[r²SCAN molecular dynamics] Cl-modified Al(110) (2.2 Cl nm⁻² added to the bare surface), recoil ejection of Cl from the surface, kick along the outward normal to the Cl atom, which has 1 Cl-Al bond to the surface and is outermost, 0.90 nm² cell at 0 K, one trajectory after a recoil of 5.266 eV: rise of the Cl (at 9.96 fs) = 0.52 Å, rise of the Cl (at 21.62 fs) = 1.05 Å, rise of the Cl (at 35.15 fs) = 1.58 Å, rise of the Cl (at 48.12 fs) = 2.03 Å, rise of the Cl (at 65.86 fs) = 2.56 Å, rise of the Cl (at 82.27 fs) = 3.01 Å